Computed values

Within PBEsol+SOC, tetragonal BaMn₄P₄Y (space group P4/mmm) (at 3 GPa) is found to have a density of states N(E) averaged over approximately E_F ± 0.2 eV of 0.744 states/eV per atom, a highest spin magnetic moment among all atomic sites of 1.318 μ_B and a largest single-atom μ_orb (magnitude) of 0.014 μ_B. Within r2SCAN+rVV10, tetragonal CMo₂PrSi₂ (space group P4/mmm) (-2.25% biaxial strain in the (001) plane, other dimensions held) is found to have a density of states N(E) averaged over approximately E_F ± 0.2 eV of 0.449 states/eV per atom, an E_strain of 27.33 meV/atom and an average in-plane stress (tensile positive) of -12.66 GPa. rhombohedral Ir₃Te₂ (space group R32) was studied in r2SCAN, where its density of states N(E) averaged over approximately E_F ± 0.2 eV equals 0.656 states/eV per atom. hexagonal C₂SeSnZr₄ (space group P-6m2) (-2.25% biaxial strain in the (0001) plane) was studied in PBEsol+SOC, where its density of states N(E) averaged over approximately E_F ± 0.2 eV equals 0.324 states/eV per atom. monoclinic Bi₃S₂Sb₂ (space group C2/m) was studied in r2SCAN, where its density of states N(E) averaged over approximately E_F ± 0.2 eV equals 0.286 states/eV per atom. tetragonal CdCu₈ (space group I4/mmm) was studied in LDA, where its density of states N(E) averaged over approximately E_F ± 0.2 eV equals 0.301 states/eV per atom. Ti2GaC (space group R3m) (+1% uniaxial strain along [1-100]) was studied in r2SCAN, where its density of states N(E) averaged over approximately E_F ± 0.2 eV equals 0.293 states/eV per atom, its Fermi velocity averaged over the Fermi surface equals 4.771 10⁵ m/s, its E_strain equals 1.274 meV/atom and its tension-positive uniaxial stress equals 2.925 GPa. Within r2SCAN+rVV10, monoclinic NbPt₂Se₃Te₃ (space group Cm) (at 4 GPa) (remark: doubtful: the average over energy may be far from the value at the Fermi level itself, and can even change the other way) is found to have a density of states N(E) averaged over approximately E_F ± 0.2 eV of 0.476 states/eV per atom. Within LDA, tetragonal Fe₂NpSi₂ (space group I4/mmm) (+1.5% biaxial strain in the (001) plane) is found to have a density of states N(E) averaged over approximately E_F ± 0.2 eV of 2.982 states/eV per atom and a highest spin magnetic moment among all atomic sites of 0.000 μ_B. Within TPSS, orthorhombic PdPtRhZr (space group Pmmm) is found to have a density of states N(E) averaged over approximately E_F ± 0.2 eV of 0.756 states/eV per atom and a Fermi velocity averaged over the Fermi surface of 3.327 10⁵ m/s. trigonal CNNbW (space group P3m1) (at 6 GPa) was studied in PBEsol, where its density of states N(E) averaged over approximately E_F ± 0.2 eV equals 0.449 states/eV per atom. cubic Fe₄HfPd (space group F-43m) was studied in PBEsol, where its density of states N(E) averaged over approximately E_F ± 0.2 eV equals 0.990 states/eV per atom, its degree of spin polarisation around E_F equals -20.90 %, its G_H equals 99.94 GPa, its VRH Young's modulus equals 254.1 GPa, its elastic stiffness coefficient c11 equals 294.0 GPa and its elastic stiffness coefficient c12 equals 130.8 GPa. Within MS0, LuMn2Sn2 (space group I4/mmm) (remark: not the ground state) is found to have a density of states N(E) averaged over approximately E_F ± 0.2 eV of 0.683 states/eV per atom and a highest spin magnetic moment among all atomic sites of 3.597 μ_B. Y3Pd2Mg (space group P4/mmm) (on the lattice of Y3Pd2Al) was studied in PBEsol, where its density of states N(E) averaged over approximately E_F ± 0.2 eV equals 0.740 states/eV per atom. orthorhombic Co₂IrRuSi₄ (space group Pmmm) (at 5 GPa) was studied in PBEsol, where its density of states N(E) averaged over approximately E_F ± 0.2 eV equals 0.536 states/eV per atom. Within PBEsol, tetragonal Al₂NbRhRu₂ (space group P4mm) is found to have a density of states N(E) averaged over approximately E_F ± 0.2 eV of 0.498 states/eV per atom. tetragonal MnRu₃Ti₂ (space group P4/mmm) was studied in mBEEF, where its density of states N(E) averaged over approximately E_F ± 0.2 eV equals 0.644 states/eV per atom, its degree of spin polarisation around E_F equals 61.86 % and its highest spin magnetic moment among all atomic sites equals 3.593 μ_B. Within HSE06, orthorhombic InMn₂ (space group Cmcm) (remark: not the ground state; doubtful: it relaxed to a cell whose proportions differ from the given one's by over 8%) is found to have a density of states N(E) averaged over approximately E_F ± 0.2 eV of 0.331 states/eV per atom, a degree of spin polarisation around E_F of -32.24 % and a highest spin magnetic moment among all atomic sites of 4.349 μ_B. Within r2SCAN, orthorhombic Au₂Ni₃Ti (space group Cmmm) is found to have a density of states N(E) averaged over approximately E_F ± 0.2 eV of 0.519 states/eV per atom. TiPt2S2Se4 (space group P-3m1) (+1% biaxial strain in the (0001) plane) was studied in vdW-DF3-opt2, where its density of states N(E) averaged over approximately E_F ± 0.2 eV equals 0.345 states/eV per atom. MnP-type zirconium monotelluride (+4.5% shear strain between [010] and [001]) was studied in r2SCAN, where its density of states N(E) averaged over approximately E_F ± 0.2 eV equals 0.397 states/eV per atom, its E_strain equals 7.756 meV/atom and its shear stress equals 2.213 GPa. monoclinic Fe₅Ge₂ (space group C2/m) (no spin) was studied in vdW-DF-cx, where its density of states N(E) averaged over approximately E_F ± 0.2 eV equals 1.413 states/eV per atom. Within vdW-DF-cx, orthorhombic Hf₂Rh₂Zn (space group Immm) (on the lattice of Hf2Co2Zn) is found to have a density of states N(E) averaged over approximately E_F ± 0.2 eV of 0.734 states/eV per atom. Within HISS, trigonal AlGaHf₆N (space group P3m1) (on the lattice of Hf6InGaN) is found to have a density of states N(E) averaged over approximately E_F ± 0.2 eV of 0.595 states/eV per atom.